Simulation summary

When Be on Si's site next to interstitial F in 4H-SiC (P63mc) (4H polytype, charge 0, spin 1/2, on the hexagonal site of Si, about Cs symmetry, nucleus: Be with 1 F at 1.52 Å and 2 C at 1.71 Å, part of the defect, 2.46 Å from the atom with the most spin) is calculated with HSE06 hybrid DFT, the net p spin on the atom (in its PAW sphere) is 0.011 electrons. We ran PBEsol ΔSCF on r2SCAN+rVV10 geometries on a Si atom (bonded to 3 H and N; one of 3 alike) of intact adsorbed trisilylamine on clean anatase TiO₂(101) (coverage 0.86 per nm²) (remark: its lab check passed, but had no case like this; at best metastable, as a reacted form is lower) and found that its core-level Si 2p3/2 binding energy (from the vacuum level of the adsorbate-free surface, calibrated to one measured line) is 106.72 eV.